Calculated properties

compound & case & method & remark & ΔEB(C 1s) relative to C bonded to 3 H and C in C2H5SH(g) [eV] \\
\hline
dried amorphous SiO2, with strained, exposed Si and 1.4 free OH per nm² & C atom (bonded to 3 H and C) of intact adsorbed EtSH, coverage 0.69 per nm² & PBEsol ΔSCF on r2SCAN+rVV10 geometries & not checked against measurements; one small patch, and a learned potential made the glass; the surface is metastable, as it has a lower form; at best metastable, as a reacted form is lower & 0.35 \\